Calculations on MgO in the rock-salt structure with Be occupying 4 of the 16 Mg sites in the cell (one special quasirandom structure, (111) film biaxially strained by 0%, space group P1, pseudocubic a ≤ b ≤ c) with DFT-LDA (remark: not checked against measurements; for one orientation of the dopants; includes local shifts around the defects) yield a mean Mg polar displacement along the a axis of 0.043 Å, a mean Mg polar displacement along the b axis of 0.047 Å, an average polar displacement of Mg along c of 0.068 Å and an ionic polarization P_ion (nominal charges) of 49.7 μC cm⁻².